- InSc2AlN4 in I4/mmm: PBEsol lattice constant a 4.436 Å, c-axis lattice parameter 8.874 Å, theoretical density 5.473 g/cm3, average nearest-neighbor distance ⟨d_NN⟩ 2.144 Å, average distance between In and its 6 nearest neighbours 2.284 Å